[r2SCAN meta-GGA] interstitial H in amorphous In-Ga oxide (In:Ga = 3:1), charge -1, with H bonded to In at 1.80 Å, In at 1.92 Å, and 2.48 Å from the nearest O (remark: a learned potential made the glass; this method's wavenumbers just missed their lab check): highest-frequency H vibrational mode (harmonic) = 1689 cm⁻¹, H Bader charge = -0.43 e